Computed values

bcc Ba ((001)-plane biaxial strain: +3%, cell clamped out of plane) was studied in GGA-PBEsol, where its phonon-limited resistivity at 300 K equals 32 μΩ cm. As measured, unstrained Ba (bcc, Im-3m) has a resistivity of 36 μΩ cm (273 K).
monoclinic Pt4Si3Ge [Pm, #6] was studied in DFT-LDA, where its density of states within about 0.2 eV of the Fermi level equals 0.241 states/eV per atom.
Within GGA-PBEsol, monoclinic SnAu2Mg [Pm, #6] is found to have a density of states within about 0.2 eV of the Fermi level of 0.334 states/eV per atom, a mean Fermi velocity of 8.508 10⁵ m/s, a shear modulus (Hill average) of 22.78 GPa, a Young's modulus (Hill average) of 62.84 GPa, a Drude plasma energy (mean over directions) of 6.757 eV and a resistivity times mean free path, ρλ (mean over directions) of 11.44 10⁻¹⁶ Ω m².
BeS [P42/mnm] (+1.5% biaxial strain in the (001) plane) was studied in B3PW91, where its calculated smallest direct gap equals 5.473 eV.
tetragonal InIr2W [P4/mmm, #123] was studied in OFR2, where its volume equals 16 Å³/atom.
Within GGA-PBEsol, GdRh2In [I4/mmm] is found to have a density of 11.15 g/cm³, a mean distance to the nearest neighbour of 2.848 Å and a mean distance from Rh to its 8 nearest neighbours of 2.849 Å.
orthorhombic GaZnTiMg [Pmmm, #47] was studied in HISS, where its density of states within about 0.2 eV of the Fermi level equals 0.288 states/eV per atom and its mean Fermi velocity equals 6.245 10⁵ m/s.
Within GGA-PBEsol, orthorhombic GaLaSe2 [Pmn21, #31] is found to have a formation energy of -1.4 eV/atom.
C15 Co2Ti was studied in r²SCAN, where its lattice constant a equals 6.578 Å, its density equals 7.735 g/cm³, its mean distance to the nearest neighbour equals 2.460 Å, its shortest distance from Co to its first shell of neighbours equals 2.326 Å and its longest distance from Co to its first shell of neighbours equals 2.326 Å. Experiment gives it a = 6.706 Å (Co2Ti(c), cubic).
Cs6OS2 [P-3m1] was studied in GGA-PBEsol, where its mean electron effective mass equals 0.34 m_e.
monoclinic NiPSe3 [C2/m, #12] was studied in DFT-LDA (remark: not the ground state), where its net magnetic moment equals 0.1 μB/atom.
cubic Al3InP4 [P-43m, #215] (cell parameters taken from InAl3As4) was studied in HSE, where its calculated band gap equals 2.5 eV.